Task: estimate the PBE result for WO2 (P4_2/mnm, tetragonal) (in the GeO2 lattice).
Answer: density of states within about 0.2 eV of the Fermi level 0.526 states/eV per atom